First-principles data

[r2SCAN with spin–orbit coupling] triclinic K2Mg(H2P2O7)2·2H2O in P-1, p-type conduction (remark: The holes are so heavy that they may hop rather than move in bands, which the calculation assumes): thermopower S with 1e+18 carriers/cm³ at 300 K = 779 μV/K, thermopower S with 1e+19 carriers/cm³ at 300 K = 580 μV/K, thermopower S with 1e+20 carriers/cm³ at 300 K = 382 μV/K, thermopower S with 1e+21 carriers/cm³ at 300 K = 179 μV/K
[HSE06 with spin–orbit coupling] CuPt-ordered InGaP2 in R3m, electrons: thermopower S with 1e+18 carriers/cm³ at 300 K = -230 μV/K, thermopower S with 1e+19 carriers/cm³ at 300 K = -82 μV/K, thermopower S with 1e+20 carriers/cm³ at 300 K = -35 μV/K
[HSE06 with spin–orbit coupling] triclinic bismuth zirconium oxide (BiZrO4) in P-1, n-type carriers: thermopower S with 1e+18 carriers/cm³ at 300 K = -503 μV/K, thermopower S with 1e+19 carriers/cm³ at 300 K = -307 μV/K, thermopower S with 1e+20 carriers/cm³ at 300 K = -131 μV/K, thermopower S with 1e+21 carriers/cm³ at 300 K = -32 μV/K
[HSE06 with spin–orbit coupling] monoclinic C2H5LiS (lithium ethanethiolate) in P21/c, p-type conduction: thermopower S with 1e+18 carriers/cm³ at 300 K = 748 μV/K, thermopower S with 1e+19 carriers/cm³ at 300 K = 550 μV/K, thermopower S with 1e+20 carriers/cm³ at 300 K = 352 μV/K, thermopower S with 1e+21 carriers/cm³ at 300 K = 154 μV/K
[r2SCAN with spin–orbit coupling] monoclinic C5H4Cl2Cu3N3 in P21/m, n-type carriers (remark: The undoped crystal's own electrons and holes change the coefficient by 10 μV/K or more up to 10¹⁸ per cm³ at 600 K and up to 10¹⁹ at 900 K, and the second set's often at heavier doping and lower temperature too. Those values hang on the gap, and on giving electrons and holes the same relaxation time. r2SCAN usually makes a gap too narrow. HSE06 gives these bands a gap of 2.11 eV): thermopower S with 1e+18 carriers/cm³ at 300 K = -638 μV/K, thermopower S with 1e+19 carriers/cm³ at 300 K = -440 μV/K, thermopower S with 1e+20 carriers/cm³ at 300 K = -245 μV/K, thermopower S with 1e+21 carriers/cm³ at 300 K = -73 μV/K
[r2SCAN with spin–orbit coupling] orthorhombic yttrium fluoride in Pnma, p-type conduction (remark: The holes are so heavy that they may hop rather than move in bands, which the calculation assumes): thermopower S with 1e+18 carriers/cm³ at 300 K = 830 μV/K, thermopower S with 1e+19 carriers/cm³ at 300 K = 632 μV/K, thermopower S with 1e+20 carriers/cm³ at 300 K = 433 μV/K, thermopower S with 1e+21 carriers/cm³ at 300 K = 236 μV/K
[r2SCAN with spin–orbit coupling] orthorhombic AuAsS in Pca21, n-type carriers (remark: The undoped crystal's own electrons and holes change the coefficient by 10 μV/K or more up to 10¹⁸ per cm³ at 600 K and up to 10¹⁹ at 900 K, and the second set's often at heavier doping and lower temperature too. Those values hang on the gap, and on giving electrons and holes the same relaxation time. r2SCAN usually makes a gap too narrow. HSE06 gives these bands a gap of 0.84 eV): thermopower S with 1e+18 carriers/cm³ at 300 K = -440 μV/K, thermopower S with 1e+19 carriers/cm³ at 300 K = -247 μV/K, thermopower S with 1e+20 carriers/cm³ at 300 K = -91 μV/K, thermopower S with 1e+21 carriers/cm³ at 300 K = -40 μV/K
[HSE06 with spin–orbit coupling] hexagonal Li2O2 (lithium peroxide) in P-6m2, n-type carriers: thermopower S with 1e+18 carriers/cm³ at 300 K = -546 μV/K, thermopower S with 1e+19 carriers/cm³ at 300 K = -349 μV/K, thermopower S with 1e+20 carriers/cm³ at 300 K = -167 μV/K, thermopower S with 1e+21 carriers/cm³ at 300 K = -54 μV/K
[HSE06 with spin–orbit coupling] monoclinic Ca2TeO5 in C2/c, n-type carriers: thermopower S with 1e+18 carriers/cm³ at 300 K = -413 μV/K, thermopower S with 1e+19 carriers/cm³ at 300 K = -222 μV/K, thermopower S with 1e+20 carriers/cm³ at 300 K = -74 μV/K
[HSE06 with spin–orbit coupling] orthorhombic ZnAlON in Pca21, p-type conduction: thermopower S with 1e+18 carriers/cm³ at 300 K = 578 μV/K, thermopower S with 1e+19 carriers/cm³ at 300 K = 380 μV/K, thermopower S with 1e+20 carriers/cm³ at 300 K = 193 μV/K, thermopower S with 1e+21 carriers/cm³ at 300 K = 68 μV/K
[r2SCAN with spin–orbit coupling] monoclinic Sc2Se3 (scandium(III) selenide) in C2/m, p-type conduction (remark: The undoped crystal's own electrons and holes change the coefficient by 10 μV/K or more up to 10¹⁸ per cm³ at 900 K, and the second set's often at heavier doping and lower temperature too. Those values hang on the gap, and on giving electrons and holes the same relaxation time. r2SCAN usually makes a gap too narrow. HSE06 gives these bands a gap of 1.24 eV): thermopower S with 1e+18 carriers/cm³ at 300 K = 444 μV/K, thermopower S with 1e+19 carriers/cm³ at 300 K = 251 μV/K, thermopower S with 1e+20 carriers/cm³ at 300 K = 93 μV/K, thermopower S with 1e+21 carriers/cm³ at 300 K = 27 μV/K
[r2SCAN with spin–orbit coupling] monoclinic CuAlTeS in Cc, n-type carriers: thermopower S with 1e+18 carriers/cm³ at 300 K = -441 μV/K, thermopower S with 1e+19 carriers/cm³ at 300 K = -270 μV/K, thermopower S with 1e+20 carriers/cm³ at 300 K = -129 μV/K, thermopower S with 1e+21 carriers/cm³ at 300 K = -34 μV/K